Computed values

Within HSE03, Sn₂Co₂Ni in No. 156 is found to have an elastic tensor component C33 of 308.3 GPa, an elastic tensor component C44 of 60.14 GPa, a VRH Poisson's ratio of 0.297, a polycrystalline longitudinal elastic wave velocity vl of 5.205 km s⁻¹, a S-wave velocity of the polycrystalline material of 2.797 km s⁻¹ and an elastic Debye temperature θD of 376.9 K.